{"compound": "ABW-type CsFeSiO4", "method": "r2SCAN+U", "largest atomic magnetic moment [μ_B]": 3.80, "μ0M [T]": 0.00, "magnetic energy difference ΔE = E_other − EFM (lowest-energy other order) [meV per magnetic atom]": -14}
{"compound": "In31RuTe16S32", "space_group": "Cm", "method": "r2SCAN+rVV10", "remark": "the magnetic order is undecided", "largest atomic magnetic moment [μ_B]": 0.47, "μ0M [T]": 0.00, "magnetic energy difference ΔE = E_other − EFM (lowest-energy other order) [meV per magnetic atom]": 0.0}
{"compound": "CaCu6O8", "space_group": "Fm-3m", "method": "r2SCAN", "remark": "the magnetic order is undecided", "largest atomic magnetic moment [μ_B]": 0.46, "μ0M [T]": 0.12, "abs((N_↑ − N_↓)/(N_↑ + N_↓)) at EF [%]": 42, "magnetic energy difference ΔE = E_other − EFM (lowest-energy other order) [meV per magnetic atom]": -10}
{"compound": "Y3PdSi2", "space_group": "Pnma", "method": "r2SCAN", "remark": "the magnetic order is undecided", "largest atomic magnetic moment [μ_B]": 0.10, "μ0M [T]": 0.07, "abs((N_↑ − N_↓)/(N_↑ + N_↓)) at EF [%]": 4}
{"compound": "LaIr2O6", "space_group": "P-31m", "method": "r2SCAN", "largest atomic magnetic moment [μ_B]": 0.63, "μ0M [T]": 0.00, "magnetic energy difference ΔE = E_other − EFM (lowest-energy other order) [meV per magnetic atom]": -7}
{"compound": "Lu16Cu15VO48", "space_group": "P1", "method": "r2SCAN+U", "remark": "the magnetic order is undecided", "largest atomic magnetic moment [μ_B]": 0.61, "μ0M [T]": 0.00, "abs((N_↑ − N_↓)/(N_↑ + N_↓)) at EF [%]": 90, "magnetic energy difference ΔE = E_other − EFM (lowest-energy other order) [meV per magnetic atom]": -5}
{"compound": "U8TiSb8Te7", "space_group": "I4mm", "method": "r2SCAN+rVV10", "remark": "the magnetic order is undecided", "largest atomic magnetic moment [μ_B]": 2.80, "μ0M [T]": 0.46, "abs((N_↑ − N_↓)/(N_↑ + N_↓)) at EF [%]": 69}
{"compound": "Nb3VSe6", "space_group": "P6322", "method": "r2SCAN+rVV10", "remark": "the magnetic order is undecided", "largest atomic magnetic moment [μ_B]": 1.93, "μ0M [T]": 0.12, "abs((N_↑ − N_↓)/(N_↑ + N_↓)) at EF [%]": 63, "magnetic energy difference ΔE = E_other − EFM (lowest-energy other order) [meV per magnetic atom]": 1}
{"compound": "GdLuI6", "space_group": "R3", "method": "r2SCAN+rVV10", "remark": "the magnetic order is undecided", "largest atomic magnetic moment [μ_B]": 7.01, "μ0M [T]": 0.24, "magnetic energy difference ΔE = E_other − EFM (lowest-energy other order) [meV per magnetic atom]": 0.0}
{"compound": "Ba3Mo2O8", "space_group": "C2", "method": "r2SCAN+U", "largest atomic magnetic moment [μ_B]": 0.42, "μ0M [T]": 0.00, "magnetic energy difference ΔE = E_other − EFM (lowest-energy other order) [meV per magnetic atom]": -1}
{"compound": "Sr3InO", "space_group": "Pm-3m", "method": "r2SCAN", "remark": "the magnetic order is undecided", "largest atomic magnetic moment [μ_B]": 0.28, "μ0M [T]": 0.06, "abs((N_↑ − N_↓)/(N_↑ + N_↓)) at EF [%]": 52, "magnetic energy difference ΔE = E_other − EFM (lowest-energy other order) [meV per magnetic atom]": 0.0}
{"compound": "Pr3Re2O10", "space_group": "C2/m", "method": "r2SCAN+rVV10", "remark": "4f moments left out", "largest atomic magnetic moment [μ_B]": 0.16, "μ0M [T]": 0.00, "magnetic energy difference ΔE = E_other − EFM (lowest-energy other order) [meV per magnetic atom]": -5}